First-principles data

NiRhYB2C [I-4m2, #119] by r2SCAN meta-GGA → resistivity ρ at 300 K 13.7 μΩ-cm